amorphous form of InGaZnO₄, O atom (neighbours Ga at 1.87 Å (which has 4 O), Ga at 1.92 Å (5 O), In at 2.09 Å (5 O); 2.91 Å from the defect) at an O vacancy (charge 0; the missing O was bonded to 2 In and 1 Ga; nearest metals In at 1.4 Å, Ga at 1.7 Å, In at 2.2 Å, Ga at 3.7 Å and Ga at 3.7 Å), broadening = 1 eV, energy calibrated to expt. ZnO peak
functional: LAK with a full core hole on r²SCAN geometries
remark: such values missed their lab check; a learned potential made the glass
O K-edge absorption onset at a cross section of 0.25 Mb: 531.58 eV
O K-edge XAS centroid (528–548 eV): 538.48 eV
oxygen K-edge absorption peak energy (1st of 2 peaks): 535.6 eV
O K-edge absorption peak energy (2nd of 2 peaks): 541.8 eV